DFT results

Calculations on Ti₂HfO₆ (P321, no. 150) with r²SCAN+rVV10 yield a net moment of 0.00 μB/atom.